a dielectric-dependent hybrid + spin-orbit coupling predicts that β-Al1.25In0.25Ga0.5O3/β-Al0.5In0.25Ga1.25O3 on β-Al0.75Ga1.25O3(001) (remark: this method failed a lab check: barrier for holes) has a valence band offset E_v(first layer) − E_v(second layer) of -0.263 eV.
a dielectric-dependent hybrid + spin-orbit coupling gives the KNbO3–AgTaxNb1−xO3 (x = 0.75) heterointerface, coherently strained to (001)-oriented YScO3 a valence band offset E_v(first layer) − E_v(second layer) of -0.548 eV, a calculated bandgap of the first layer of 2.945 eV and a calculated bandgap of the second layer of 2.876 eV.
a dielectric-dependent hybrid + spin-orbit coupling gives the BaTiO3–SrxCa1−xZrO3 (x = 0.5) heterointerface, coherently strained to (001)-oriented Sr0.5Pb0.5Sn0.25Ti0.75O3 a valence band offset E_v(first layer) − E_v(second layer) of 0.894 eV, a calculated bandgap of the first layer of 3.199 eV and a calculated bandgap of the second layer of 5.919 eV.
HSE06 + spin-orbit coupling predicts that the ZnxMg1−xSe (x = 0.875)–Ge heterointerface, coherently strained to (110)-oriented Ge has a valence band offset E_v(first layer) − E_v(second layer) of -1.652 eV, a calculated bandgap of the first layer of 2.425 eV and a calculated bandgap of the second layer of 0.716 eV.
HSE06 + spin-orbit coupling gives the GaAs–ZnxMg1−xS (x = 0.3125) heterointerface, coherently strained to (110)-oriented GaAs a valence band offset E_v(first layer) − E_v(second layer) of 2.232 eV, a calculated bandgap of the first layer of 1.304 eV and a calculated bandgap of the second layer of 3.848 eV.
HSE06 + spin-orbit coupling gives Hg0.5Cd0.5Se/Al0.375Ga0.625Sb on GaSb(110) a valence band offset E_v(first layer) − E_v(second layer) of -0.927 eV, a calculated bandgap of the first layer of 0.515 eV and a calculated bandgap of the second layer of 1.047 eV.
a dielectric-dependent hybrid + spin-orbit coupling gives the PbTiO3–La0.5Y0.5Al0.75Ga0.25O3 heterointerface, coherently strained to (001)-oriented NdGaO3 a valence band offset E_v(first layer) − E_v(second layer) of 1.404 eV, a calculated bandgap of the first layer of 2.313 eV and a calculated bandgap of the second layer of 6.801 eV.
a dielectric-dependent hybrid + spin-orbit coupling gives LaAl0.75Lu0.25O3/KTa0.75Nb0.25O3 on LaAl0.75Lu0.25O3(001) a valence band offset E_v(first layer) − E_v(second layer) of 0.426 eV, a calculated bandgap of the first layer of 5.942 eV and a calculated bandgap of the second layer of 3.574 eV.
a dielectric-dependent hybrid + spin-orbit coupling gives the BiScO3–PbZrxSn1−xO3 (x = 0.25) heterointerface, coherently strained to (001)-oriented KTaO3 a valence band offset E_v(first layer) − E_v(second layer) of 0.346 eV, a calculated bandgap of the first layer of 3.525 eV and a calculated bandgap of the second layer of 3.321 eV.
a dielectric-dependent hybrid + spin-orbit coupling gives β-Al0.5Ga1.5O3/β-Al0.75Ga1.25O3 on β-Ga2O3(001) (remark: this method failed a lab check: barrier for holes) a valence band offset E_v(first layer) − E_v(second layer) of 0.094 eV.
a dielectric-dependent hybrid + spin-orbit coupling predicts that the NaNbO3–YScO3 heterointerface, coherently strained to (001)-oriented GdScO3 has a valence band offset E_v(first layer) − E_v(second layer) of 0.004 eV, a calculated bandgap of the first layer of 3.260 eV and a calculated bandgap of the second layer of 6.651 eV.
HSE06 + spin-orbit coupling predicts that the MgxZn1−xO (x = 0.3125)–ZnO heterointerface, coherently strained to (0001)-oriented ZnO (remark: this method failed a lab check: barrier for holes) has a valence band offset E_v(first layer) − E_v(second layer) of -0.242 eV.
HSE06 + spin-orbit coupling gives the Cd0.5Mg0.5S0.9375Te0.0625–In0.375Al0.625As0.9375P0.0625 heterointerface, coherently strained to (110)-oriented InP a valence band offset E_v(first layer) − E_v(second layer) of -1.210 eV, a calculated bandgap of the first layer of 2.526 eV and a calculated bandgap of the second layer of 1.581 eV.
a dielectric-dependent hybrid + spin-orbit coupling gives NaNbO3/Ba0.5Pb0.5TiO3 on Ba0.5Pb0.5TiO3(001) a valence band offset E_v(first layer) − E_v(second layer) of -0.837 eV, a calculated bandgap of the first layer of 3.244 eV and a calculated bandgap of the second layer of 2.553 eV.
a dielectric-dependent hybrid + spin-orbit coupling predicts that the SrHfO3–BaTiO3 heterointerface, coherently strained to (001)-oriented SrHfO3 has a valence band offset E_v(first layer) − E_v(second layer) of -0.924 eV, a calculated bandgap of the first layer of 6.437 eV and a calculated bandgap of the second layer of 3.042 eV.
HSE06 + spin-orbit coupling gives AlN/Al0.5625Ga0.4375N on AlN(10−10) (remark: this method failed a lab check: barrier for holes) a valence band offset E_v(first layer) − E_v(second layer) of -0.409 eV.
HSE06 + spin-orbit coupling predicts that Al0.1875Ga0.8125N/Al0.0625Ga0.9375N on GaN(0001) (remark: this method failed a lab check: barrier for holes) has a valence band offset E_v(first layer) − E_v(second layer) of -0.095 eV.
HSE06 + spin-orbit coupling predicts that the ZnSe–GaAs heterointerface, coherently strained to (110)-oriented Ge has a valence band offset E_v(first layer) − E_v(second layer) of -0.956 eV, a calculated bandgap of the first layer of 2.319 eV and a calculated bandgap of the second layer of 1.306 eV. Experimentally, the interface of GaAs with ZnSe has a valence band offset of 0.96 eV (in size, varies up to 0.15 eV with processing).
a dielectric-dependent hybrid + spin-orbit coupling predicts that the LaAlO3–YAlO3 heterointerface, coherently strained to (001)-oriented LaAlO3 has a valence band offset E_v(first layer) − E_v(second layer) of 0.252 eV, a calculated bandgap of the first layer of 5.680 eV and a calculated bandgap of the second layer of 7.878 eV.
a dielectric-dependent hybrid + spin-orbit coupling gives the KTaxSb1−xO3 (x = 0.25)–AgTaxNb1−xO3 (x = 0.25) heterointerface, coherently strained to (001)-oriented NdGaO3 a valence band offset E_v(first layer) − E_v(second layer) of -1.596 eV, a calculated bandgap of the first layer of 3.837 eV and a calculated bandgap of the second layer of 2.254 eV.
HSE06 + spin-orbit coupling gives the InxGa1−xP (x = 0.9375)–Cd0.9375Mg0.0625S0.9375Te0.0625 heterointerface, coherently strained to (110)-oriented InP a valence band offset E_v(first layer) − E_v(second layer) of 0.649 eV, a calculated bandgap of the first layer of 1.351 eV and a calculated bandgap of the second layer of 1.884 eV.
HSE06 + spin-orbit coupling predicts that the InAs0.625P0.25Sb0.125–HgxZn1−xTe (x = 0.3125) heterointerface, coherently strained to (110)-oriented GaSb has a valence band offset E_v(first layer) − E_v(second layer) of -0.136 eV, a calculated bandgap of the first layer of 0.309 eV and a calculated bandgap of the second layer of 1.123 eV.
a dielectric-dependent hybrid + spin-orbit coupling gives the SrHfO3–KTaO3 heterointerface, coherently strained to (001)-oriented SrHfO3 a valence band offset E_v(first layer) − E_v(second layer) of -0.513 eV, a calculated bandgap of the first layer of 6.437 eV and a calculated bandgap of the second layer of 3.568 eV.
HSE06 + spin-orbit coupling predicts that the Hg0.25Zn0.75S0.0625Te0.9375–AlSb heterointerface, coherently strained to (110)-oriented InAs has a valence band offset E_v(first layer) − E_v(second layer) of -0.248 eV, a calculated bandgap of the first layer of 1.227 eV and a calculated bandgap of the second layer of 1.362 eV.
a dielectric-dependent hybrid + spin-orbit coupling predicts that the KxAg1−xNbO3 (x = 0.5)–BaxSr1−xTiO3 (x = 0.5) heterointerface, coherently strained to (001)-oriented Ba0.5Sr0.5TiO3 has a valence band offset E_v(first layer) − E_v(second layer) of 0.060 eV, a calculated bandgap of the first layer of 2.721 eV and a calculated bandgap of the second layer of 3.286 eV.
HSE06 + spin-orbit coupling gives the CdxMg1−xSe (x = 0.25)–AlP1−xSbx (x = 0.875) heterointerface, coherently strained to (110)-oriented GaSb a valence band offset E_v(first layer) − E_v(second layer) of -1.900 eV, a calculated bandgap of the first layer of 2.644 eV and a calculated bandgap of the second layer of 1.445 eV.
HSE06 + spin-orbit coupling gives the AlAs1−xSbx (x = 0.875)–ZnxMg1−xTe (x = 0.5625) heterointerface, coherently strained to (110)-oriented Zn0.5625Mg0.4375Te a valence band offset E_v(first layer) − E_v(second layer) of 0.847 eV, a calculated bandgap of the first layer of 1.351 eV and a calculated bandgap of the second layer of 2.340 eV.
a dielectric-dependent hybrid + spin-orbit coupling predicts that the PbGeO3–LaAlO3 heterointerface, coherently strained to (001)-oriented PbGeO3 has a valence band offset E_v(first layer) − E_v(second layer) of 0.797 eV, a calculated bandgap of the first layer of 0.824 eV and a calculated bandgap of the second layer of 5.520 eV.
a dielectric-dependent hybrid + spin-orbit coupling gives the BaTiO3–PbTiO3 heterointerface, coherently strained to (001)-oriented LaAl0.75In0.25O3 a valence band offset E_v(first layer) − E_v(second layer) of -0.926 eV, a calculated bandgap of the first layer of 3.198 eV and a calculated bandgap of the second layer of 2.336 eV.
HSE06 + spin-orbit coupling gives the HgxZn1−xS (x = 0.5)–InxAl1−xP (x = 0.375) heterointerface, coherently strained to (110)-oriented GaAs a valence band offset E_v(first layer) − E_v(second layer) of -0.315 eV, a calculated bandgap of the first layer of 1.574 eV and a calculated bandgap of the second layer of 2.192 eV.
HSE06 + spin-orbit coupling gives the AlAs–ZnxMg1−xS (x = 0.25) heterointerface, coherently strained to (110)-oriented GaAs a valence band offset E_v(first layer) − E_v(second layer) of 1.990 eV, a calculated bandgap of the first layer of 1.969 eV and a calculated bandgap of the second layer of 3.978 eV.
a dielectric-dependent hybrid + spin-orbit coupling predicts that the SrSnO3–CaSnO3 heterointerface, coherently strained to (001)-oriented CaSnO3 has a valence band offset E_v(first layer) − E_v(second layer) of 0.010 eV, a calculated bandgap of the first layer of 4.523 eV and a calculated bandgap of the second layer of 4.986 eV.